compound; symmetry; system; functional; theoretical smallest valence-to-conduction band gap at the same k-point [eV]; measured
MoSTe; Cm, monoclinic; +3% uniaxial strain parallel to [010]; r²SCAN+D3(BJ); 1.123; -
Ga2O3; R3m; -; HSEsol; 3.692; Ga2O3 (β, C2/m): smallest direct gap = 4.9 eV (ARPES)
LuTeCl; P4/nmm, tetragonal; -; PBEsol+U; 0.514; -
MgBaSe2; R3m, rhombohedral; -; PBEsol+D3+SOC; 1.680; -